PBEsol on r2SCAN+rVV10 geometries run on a shorted capacitor of polar (Pca21) Hf0.5Zr0.5O2 (001) between Al(110) electrodes, 8 cation planes thick, ordered alloy, fcc Al strained to fit the film, abrupt single-domain model, polarization counted from cubic fluorite (remark: not checked against measurements; the electrode is strained by up to 6.9%; an electrode reconstructed) finished: out-of-plane electric field in the film (negative if it opposes the polarization) = 2.2 MV/cm
RPBE on r2SCAN+rVV10 geometries run on short-circuited W(110)/HfO₂(001)/W(110) capacitor with a polar Pca2_1 film, 8 cation planes thick, bcc W strained to fit the film, abrupt single-domain model, polarization counted from cubic fluorite, with 1/2 O removed for each outermost cation at its top interface, polarized away from the top interface (remark: not checked against measurements) finished: out-of-plane electric field in the film (negative if it opposes the polarization) = 2.9 MV/cm
LDA on r2SCAN+rVV10 geometries run on a shorted capacitor of wurtzite Al0.67Sc0.33N (0001) between Ti-ended TiN(111) electrodes, 8 cation planes thick, ordered alloy with zigzag chains of the rarer cation, rock-salt TiN strained to fit the film, abrupt single-domain model, with Hf in place of all the outermost cations at its top interface, polarized away from the top interface (remark: not checked against measurements; the electrode is strained by up to 5.6%) finished: out-of-plane electric field in the film (negative if it opposes the polarization) = 5.5 MV/cm
PBEsol on r2SCAN+rVV10 geometries run on zero-bias junction of FE Hf₀.₅Zr₀.₅O₂(001) (Pca2_1) with O-terminated RuO₂(100) on both sides, 8 cation planes thick, ordered alloy, rutile RuO2 strained to fit the film, abrupt single-domain model, polarization counted from cubic fluorite, with 1/2 O added and 1/2 H added for each outermost cation at its top interface, polarized away from the top interface (remark: not checked against measurements; sensitive to spin; the film became distorted at an interface) finished: out-of-plane electric field in the film (negative if it opposes the polarization) = -8.4 MV/cm
TASK on r2SCAN+rVV10 geometries run on a shorted capacitor of tetragonal (P4mm) PbZr0.5Ti0.5O3 (001) between Au(001) electrodes, 16 cation planes thick, ending in (Zr,Ti)O2 below and PbO above, ordered alloy, fcc Au strained to fit the film, abrupt single-domain model, polarized toward the top interface (remark: not checked against measurements; sensitive to the k-mesh) finished: out-of-plane electric field in the film (negative if it opposes the polarization) = -4.1 MV/cm
r2SCAN+rVV10 run on shorted capacitor of wurtzite Al₀.₆₇Sc₀.₃₃N (0001) between a platinum (111) bottom electrode and a palladium (111) top electrode, 8 cation planes thick, ordered alloy with zigzag chains of the rarer cation, fcc Pt and fcc Pd strained to fit the film, abrupt single-domain model, polarized toward the top interface (remark: not checked against measurements) finished: out-of-plane electric field in the film (negative if it opposes the polarization) = -0.1 MV/cm
r2SCAN+rVV10 run on zero-bias junction of FE Hf₀.₅Zr₀.₅O₂(001) (Pca2_1) with Ti-terminated TiN(111) on both sides, 8 cation planes thick, ordered alloy, rock-salt TiN strained to fit the film, single domain, polarization counted from cubic fluorite, with Ge in place of all the outermost cations at its top interface, polarized toward the top interface (remark: not checked against measurements; an interface reacted) finished: out-of-plane electric field in the film (negative if it opposes the polarization) = 3.9 MV/cm
PBEsol on r2SCAN+rVV10 geometries run on zero-bias junction of FE Hf₀.₅Zr₀.₅O₂(001) (Pca2_1) with Ta-terminated TaN(111) on both sides, 8 cation planes thick, ordered alloy, rock-salt TaN strained to fit the film, abrupt single-domain model, polarization counted from cubic fluorite, with 1/2 N added for each outermost cation at its top interface, polarized away from the top interface (remark: not checked against measurements; an electrode reconstructed) finished: out-of-plane electric field in the film (negative if it opposes the polarization) = 4.1 MV/cm
RPBE on r2SCAN+rVV10 geometries run on MFM capacitor at 0 V (ferroelectric: Pca21 Hf₀.₅Zr₀.₅O₂ (001), both electrodes: Nb (001)), 8 cation planes thick, ordered alloy, bcc Nb strained to fit the film, abrupt single-domain model, polarization counted from cubic fluorite (remark: not checked against measurements) finished: out-of-plane electric field in the film (negative if it opposes the polarization) = -1.6 MV/cm
PBEsol on r2SCAN+rVV10 geometries run on short-circuited Mo(110)/Hf₀.₅Zr₀.₅O₂(001)/Mo(110) capacitor with a polar Pca2_1 film, 8 cation planes thick, ordered alloy, at -2% biaxial strain, bcc Mo strained to fit the film, abrupt single-domain model, polarization counted from cubic fluorite (remark: not checked against measurements) finished: out-of-plane electric field in the film (negative if it opposes the polarization) = 1.4 MV/cm
LDA on r2SCAN+rVV10 geometries run on (0001)-oriented wurtzite Al₀.₆₇Sc₀.₃₃N between shorted (110)-oriented molybdenum electrodes, 8 cation planes thick, ordered alloy with zigzag chains of the rarer cation, bcc Mo strained to fit the film, abrupt single-domain model, with Al in place of the metal of the electrode's first plane at its top interface, polarized away from the top interface (remark: not checked against measurements; an electrode reconstructed) finished: out-of-plane electric field in the film (negative if it opposes the polarization) = 3.9 MV/cm
RPBE on r2SCAN+rVV10 geometries run on a shorted capacitor of polar (Pca21) HfO2 (001) between Mo(110) electrodes, 8 cation planes thick, bcc Mo strained to fit the film, abrupt single-domain model, polarization counted from cubic fluorite, with 1/2 N added for each outermost cation at its top interface, polarized away from the top interface (remark: not checked against measurements) finished: out-of-plane electric field in the film (negative if it opposes the polarization) = 2.3 MV/cm
RPBE on r2SCAN+rVV10 geometries run on short-circuited HfN(111)/ZnO(0001)/HfN(111) capacitor with a wurtzite film and Hf-terminated electrodes, 8 cation planes thick, rock-salt HfN strained to fit the film, single domain (remark: not checked against measurements; an interface reacted; sensitive to the k-mesh; a band edge is near the Fermi level in r2SCAN+rVV10, so carriers may spill into the film) finished: out-of-plane electric field in the film (negative if it opposes the polarization) = -1.0 MV/cm
PBEsol on r2SCAN+rVV10 geometries run on short-circuited VN(111)/ZnO(0001)/VN(111) capacitor with a wurtzite film and V-terminated electrodes, 8 cation planes thick, rock-salt VN strained to fit the film, single domain (remark: not checked against measurements; an electrode reconstructed; an interface reacted; carriers spilled into the film in r2SCAN+rVV10, so barriers and fields reflect a pinned band edge, not the interface) finished: out-of-plane electric field in the film (negative if it opposes the polarization) = 5.3 MV/cm
LDA on r2SCAN+rVV10 geometries run on MFM capacitor at 0 V (ferroelectric: Pca21 Hf₀.₅Zr₀.₅O₂ (111), both electrodes: Pt (111)), 8 cation planes thick, ordered alloy, fcc Pt strained to fit the film, abrupt single-domain model, polarization counted from cubic fluorite (remark: not checked against measurements; an electrode reconstructed) finished: out-of-plane electric field in the film (negative if it opposes the polarization) = -0.1 MV/cm
r2SCAN+rVV10 run on short-circuited W(111)/Hf₀.₅Zr₀.₅O₂(001)/W(111) capacitor with a polar Pca2_1 film, 8 cation planes thick, ordered alloy, bcc W strained to fit the film, abrupt single-domain model, polarization counted from cubic fluorite (remark: not checked against measurements; the electrode is strained by up to 6.7%) finished: out-of-plane electric field in the film (negative if it opposes the polarization) = 5.2 MV/cm
self-consistent HSE06 on r2SCAN+rVV10 geometries run on zero-bias junction of FE Hf₀.₅Zr₀.₅O₂(001) (Pca2_1) with Mo-terminated MoN(0001) on both sides, 8 cation planes thick, ordered alloy, NiAs-type MoN strained to fit the film, abrupt single-domain model, polarization counted from cubic fluorite (remark: not checked against measurements; the electrode is strained by up to 8.1%; a hybrid is unreliable in the metal) finished: out-of-plane electric field in the film (negative if it opposes the polarization) = 5.7 MV/cm
RPBE on r2SCAN+rVV10 geometries run on (0001)-oriented wurtzite Al₀.₈₆B₀.₁₄N between shorted (111)-oriented tungsten electrodes, 8 cation planes thick, ordered alloy with zigzag chains of the rarer cation, bcc W strained to fit the film, abrupt single-domain model (remark: not checked against measurements) finished: out-of-plane electric field in the film (negative if it opposes the polarization) = -3.7 MV/cm
LDA on r2SCAN+rVV10 geometries run on (0001)-oriented wurtzite Al₀.₇₅Sc₀.₂₅N between shorted (110)-oriented vanadium electrodes, 8 cation planes thick, ordered alloy with zigzag chains of the rarer cation, bcc V strained to fit the film, single domain (remark: not checked against measurements; the electrode is strained by up to 5.3%; an interface reacted) finished: out-of-plane electric field in the film (negative if it opposes the polarization) = 2.8 MV/cm
TASK on r2SCAN+rVV10 geometries run on ferroelectric t-PbTiO₃(001) (P4mm) between (001)-oriented gold plates with no voltage across them, 17 cation planes thick, ending in TiO2, fcc Au strained to fit the film, abrupt single-domain model (remark: not checked against measurements; the electrode is strained by up to 5.7%; sensitive to the k-mesh; a band edge is near the Fermi level in r2SCAN+rVV10, so carriers may spill into the film) finished: out-of-plane electric field in the film (negative if it opposes the polarization) = -3.3 MV/cm
PBEsol on r2SCAN+rVV10 geometries run on a shorted capacitor of wurtzite Al0.67Sc0.33N (0001) between Pt(111) electrodes, 8 cation planes thick, ordered alloy with zigzag chains of the rarer cation, fcc Pt strained to fit the film, abrupt single-domain model, with Mo in place of the metal of the electrode's first plane at its top interface, polarized away from the top interface (remark: not checked against measurements; an electrode reconstructed) finished: out-of-plane electric field in the film (negative if it opposes the polarization) = 7.8 MV/cm
r2SCAN+rVV10 run on a shorted capacitor of polar (Pca21) ZrO2 (001) between Zr-ended ZrN(111) electrodes, 8 cation planes thick, rock-salt ZrN strained to fit the film, abrupt single-domain model, polarization counted from cubic fluorite (remark: not checked against measurements; the electrode is strained by up to 6.2%; a band edge is near the Fermi level in r2SCAN+rVV10, so carriers may spill into the film) finished: out-of-plane electric field in the film (negative if it opposes the polarization) = -3.5 MV/cm
r2SCAN+rVV10 run on short-circuited W(110)/ZrO₂(001)/W(110) capacitor with a polar Pca2_1 film, 8 cation planes thick, bcc W strained to fit the film, abrupt single-domain model, polarization counted from cubic fluorite, with 1/2 N added for each outermost cation at its top interface, polarized away from the top interface (remark: not checked against measurements) finished: out-of-plane electric field in the film (negative if it opposes the polarization) = 2.3 MV/cm
r2SCAN+rVV10 run on w-Al₀.₈₆B₀.₁₄N(0001) parallel-plate capacitor (MoSi₂(110) plates, shorted, V = 0), 8 cation planes thick, ordered alloy with zigzag chains of the rarer cation, tetragonal MoSi2 strained to fit the film, abrupt single-domain model (remark: not checked against measurements; an electrode reconstructed) finished: out-of-plane electric field in the film (negative if it opposes the polarization) = -2.2 MV/cm
PBEsol on r2SCAN+rVV10 geometries run on (0001)-oriented wurtzite Al₀.₈₆B₀.₁₄N between shorted (111)-oriented iridium electrodes, 8 cation planes thick, ordered alloy with zigzag chains of the rarer cation, fcc Ir strained to fit the film, abrupt single-domain model (remark: not checked against measurements) finished: out-of-plane electric field in the film (negative if it opposes the polarization) = -3.5 MV/cm
r2SCAN+rVV10 run on polar Pca2_1 Hf₀.₅Zr₀.₅O₂(001) slab between two RuAl(110) electrodes held at the same potential, 8 cation planes thick, ordered alloy, CsCl-type RuAl strained to fit the film, abrupt single-domain model, polarization counted from cubic fluorite, with 1/2 H added for each outermost cation at its top interface, polarized toward the top interface (remark: not checked against measurements) finished: out-of-plane electric field in the film (negative if it opposes the polarization) = 1.5 MV/cm
PBEsol on r2SCAN+rVV10 geometries run on (0001)-oriented wurtzite Zn₀.₆₇Mg₀.₃₃O between shorted (110)-oriented tantalum electrodes, 8 cation planes thick, ordered alloy with zigzag chains of the rarer cation, bcc Ta strained to fit the film, single domain (remark: not checked against measurements; an interface reacted; carriers spilled into the film in r2SCAN+rVV10, so barriers and fields reflect a pinned band edge, not the interface) finished: out-of-plane electric field in the film (negative if it opposes the polarization) = 0.2 MV/cm
RPBE on r2SCAN+rVV10 geometries run on a shorted capacitor of wurtzite GaN (0001) between V(110) electrodes, 8 cation planes thick, bcc V strained to fit the film, single domain (remark: not checked against measurements; an interface reacted; a band edge is near the Fermi level in r2SCAN+rVV10, so carriers may spill into the film) finished: out-of-plane electric field in the film (negative if it opposes the polarization) = 5.9 MV/cm
LDA on r2SCAN+rVV10 geometries run on a shorted capacitor of tetragonal (P4mm) BaTiO3 (001) on SrO-ended SrRuO3(001) and under SrO-ended SrVO3(001), 17 cation planes thick, ending in TiO2, cubic perovskite SrRuO3 and cubic perovskite SrVO3 strained to fit the film, abrupt single-domain model, polarized away from the top interface, reached by spontaneous reversal from the opposite polarity (remark: not checked against measurements; sensitive to spin; a band edge is near the Fermi level in r2SCAN+rVV10, so carriers may spill into the film) finished: out-of-plane electric field in the film (negative if it opposes the polarization) = -1.2 MV/cm
LDA on r2SCAN+rVV10 geometries run on shorted capacitor of polar (Pca21) Hf0.5Zr0.5O2 (001) on Ti-ended TiN(111) and under Ta-ended TaN(111), 8 cation planes thick, ordered alloy, rock-salt TiN and rock-salt TaN strained to fit the film, abrupt single-domain model, polarization counted from cubic fluorite, polarized toward the top interface (remark: not checked against measurements) finished: out-of-plane electric field in the film (negative if it opposes the polarization) = 4.1 MV/cm
r2SCAN+rVV10 run on zero-bias junction of FE HfO₂(001) (Pca2_1) with N-terminated TiN(111) on both sides, 8 cation planes thick, rock-salt TiN strained to fit the film, abrupt single-domain model, polarization counted from cubic fluorite (remark: not checked against measurements; an electrode reconstructed) finished: out-of-plane electric field in the film (negative if it opposes the polarization) = 10.9 MV/cm
PBEsol on r2SCAN+rVV10 geometries run on a shorted capacitor of wurtzite AlN (0001) between Pt(111) electrodes, 8 cation planes thick, fcc Pt strained to fit the film, abrupt single-domain model, with 2/3 N added for each outermost cation at its top interface, polarized away from the top interface (remark: not checked against measurements; an electrode reconstructed) finished: out-of-plane electric field in the film (negative if it opposes the polarization) = -1.8 MV/cm